Computed values

TM run on ordered Hf0.2Zr0.2Ti0.6N in R3m, no. 160, neutral hydrogen interstitial, simulation box of 40 atoms finished: density of states within about 0.4 eV of the Fermi level = 0.372 states/eV per atom
DFT-r2SCAN run on LaPt4Zn6 in P-6m2, no. 187, substitutional magnesium on the zinc site (11-fold site), site fraction 1/18 finished: density of states within about 0.4 eV of the Fermi level = 0.343 states/eV per atom
r2SCAN+SOC run on TaNbMo5P7 in P3m1, no. 156, neutral molybdenum vacancy defect (site 2 of 5), simulation box of 42 atoms finished: density of states within about 0.4 eV of the Fermi level = 0.397 states/eV per atom
DFT-PBEsol run on IrSn in P-3m1, Sb substituting for Sn, 1 in 18 finished: density of states within about 0.4 eV of the Fermi level = 0.435 states/eV per atom
DFT (LDA) run on BaCuBi in P-6m2, no. 187, substitutional cadmium on the copper site, site fraction 1/8 finished: density of states within about 0.4 eV of the Fermi level = 0.413 states/eV per atom
PBEsol+SOC run on TiMnCrO6 in P312, no. 149 (remark: not the ground state) finished: density of states within about 0.4 eV of the Fermi level = 0.356 states/eV per atom, largest spin moment on one atom = 2.632 μB, largest orbital moment on one atom, in size = 0.042 μB
DFT-r2SCAN run on BaPd2Al3 in P6/mmm, no. 191 finished: density of states within about 0.4 eV of the Fermi level = 0.594 states/eV per atom
WC run on ordered NbWS3.5Se0.5 in P3m1, no. 156 finished: density of states within about 0.4 eV of the Fermi level = 0.375 states/eV per atom
DFT (LDA) run on BaTiPt in P4/nmm, no. 129, substitutional nickel on the platinum site, site fraction 1/8 finished: density of states within about 0.4 eV of the Fermi level = 1.107 states/eV per atom
DFT-HSE06 run on Zr5Al2Sb in Fmmm, no. 69, neutral zirconium vacancy defect (14-fold site), simulation box of 32 atoms (remark: doubtful: the average over energy may be far from the value at the Fermi level itself, and can even change the other way) finished: density of states within about 0.4 eV of the Fermi level = 0.691 states/eV per atom
DFT-PBEsol run on Sc8Se7N in I4/mmm, no. 139, well-separated dopants finished: density of states within about 0.4 eV of the Fermi level = 0.550 states/eV per atom
DFT-PBEsol run on YScPd2 in Fm-3m, no. 225, neutral palladium antisite on the yttrium site, simulation box of 32 atoms finished: density of states within about 0.4 eV of the Fermi level = 0.636 states/eV per atom